Calculated properties

According to HSE06@PBE, a neutral vacancy on the chlorine sublattice in lithium chloride in R-3m (biaxially strained by +1% in the (111) plane, cell of 32 atoms) has a computed largest energy gap near the Fermi level of 4.684 eV, a computed highest occupied to lowest unoccupied eigenvalue gap of 1.557 eV, a net spin magnetisation per cell of 1 μ_B and a largest local spin magnetic moment μ_spin of 0.014 μ_B. In the lab, undoped LiCl (rock salt, Fm-3m) shows a band gap of 9.4 eV (mostly low-temperature values).

According to DFT-LDA, 3C-SiC in F-43m has a lattice parameter a of 4.338 Å. In experiments on SiC (F-43m), a = 4.35 Å (fcc).

According to PBE+D3(BJ)-ATM, In2Ga2P3As in Cmm2 has a shear modulus (VRH average) of 37.67 GPa, a Young's modulus (Voigt–Reuss–Hill average) of 95.71 GPa, a Voigt-Reuss-Hill Poisson ratio ν_VRH of 0.271, an empirically estimated Vickers hardness of 5.687 GPa, a polycrystalline longitudinal sound velocity of 5.026 km/s and an isotropic aggregate V_S of 2.819 km/s.

According to r²SCAN+SOC, W2MoN3 in P-6m2 (ε_biaxial = +2%, strain plane (0001)) has a density of states within about 0.4 eV of the Fermi energy of 0.538 states/eV per atom.